Computed values

r2SCAN predicts that MgCdZn6O8 (Pm) has an avg. distance from Mg to its 4 NNs of 1.976 Å and an avg. distance from Cd to its 4 NNs of 2.163 Å.